Computed values

## gas-phase ion-pair formation e⁻ + Zn(NEt2) → Zn⁺ + NEt2⁻ + e⁻
r2SCAN-D4//ωB97X-D3(BJ) results
remark: not checked against measurements
thermochemical threshold E_th(0 K): 9.34 eV

## the gas-phase ion-pair formation e⁻ + GaMe(iPr) → GaMe⁺ + iPr⁻ + e⁻
r2SCAN-D4//ωB97X-D3(BJ) results
remark: not checked against measurements
thermochemical threshold E_th(0 K): 9.16 eV